TASK gives near-interface Sn_Ga in an a-Al$_2$O$_3$/a-InGa$_3$Zn$_2$O$_8$ stack (depth in a-InGa$_3$Zn$_2$O$_8$ = 6.3 Å, relative to interface 1) (remark: one site in one model; shallow levels aren't counted) a Fermi-level-independent charge state in the band gap of amorphous InGa$_3$Zn$_2$O$_8$ of 1 e.

r2SCAN gives F_i near the a-HfO$_2$/a-InGa$_3$Zn$_2$O$_8$ interface (at a depth of 0.1 Å in amorphous HfO$_2$ from interface 1, first shell of 1 Hf + 1 Zn for defect charge +1 and 2 Hf + 1 Zn for -1) (remark: one site in one model; shallow levels aren't counted) a Fermi-level-independent charge state in the band gap of amorphous InGa$_3$Zn$_2$O$_8$ of -1 e.